| Formula | Space group | Theory | Mean bond length between the La site and its 6 nearest neighbours [Å] |
|---|---|---|---|
| monoclinic BiLaLi2Te4 | P2/m | r²SCAN | 3.222 |
| monoclinic BiLaNa2Se4 | P2/m | HSE | 3.003 |